Calculated properties

r2SCAN+rVV10 with HSE06 band edges run on TiRe(110) contact on cuprous oxide (110) (remark: this method failed a lab check: a barrier's change between two metals on one substrate) finished: electron barrier = 0.95 eV, hole barrier = 1.00 eV
r2SCAN+rVV10 with HSE06 band edges run on SiH/hafnium nitride chloride bilayer finished: electron barrier from the lower sheet into the upper = 1.443 eV
r2SCAN+rVV10 with HSE06 band edges run on scandium(III) sulfide (001) deposited on copper aluminum ditelluride (110) finished: valence offset (film less substrate) = -1.18 eV, conduction offset (film less substrate) = -1.36 eV
r2SCAN+rVV10 with HSE06 band edges run on lanthanum fluoride selenide (0001) deposited on RbSmS2(0001) (remark: 4f levels left out) finished: valence offset (film less substrate) = 0.84 eV, conduction offset (film less substrate) = 0.19 eV
r²SCAN run on TiIr3 on 4H-SiC(0001) finished: interface energy = 1.19 J/m²
r2SCAN+rVV10 run on bismuth(0001) on top of molybdenum dioxide (−101) (tugarinovite structure) finished: work of separation = 0.41 J/m², work of adhesion (at most twice the metal's surface energy) = 0.41 J/m², contact angle = 72 degrees, spacing = 2.43 Å
r2SCAN+rVV10 with HSE06 band edges run on I4/mcm Ta2B(001) on Fm-3m CrN(100) (remark: this method failed a lab check: a barrier's change between two metals on one substrate) finished: electron barrier = 0.38 eV, hole barrier = 1.24 eV
r²SCAN run on a-HfSiO4 covered by CrHf (remark: a learned potential made the glass) finished: work function of the parted electrode = 3.428 eV, unrelaxed work of separation = 2.512 J/m²
r2SCAN+rVV10 with HSE06 band edges run on dysprosium oxide (110) deposited on copper niobium sulfide (110) (remark: 4f levels left out) finished: valence offset (film less substrate) = -2.08 eV, conduction offset (film less substrate) = 0.84 eV
r2SCAN+rVV10 run on Ti(0001) on SrO(001) (rock salt structure) finished: spacing = 2.38 Å
r2SCAN+rVV10 with HSE06 band edges run on I-42d MgSiAs2(101) on I-42d ZnGeAs2(101), fit 3 (remark: not checked against measurements) finished: valence offset (film less substrate) = -0.63 eV, conduction offset (film less substrate) = 0.10 eV
r2SCAN+rVV10 run on zinc selenide (110) with an yttrium fluorosulfide (10-10) overlayer finished: work of separation = 0.64 J/m², shortest distance across = 2.27 Å, interface dipole = 0.15 eV